Simulation summary

## Pd2Si [P-62m]
r2SCAN results
bulk elastic modulus: 192 GPa

## Na2Mn2(C2O4)(SO3)2·2H2O [C2/c]
r²SCAN+U+rVV10 results
bulk elastic modulus: 54 GPa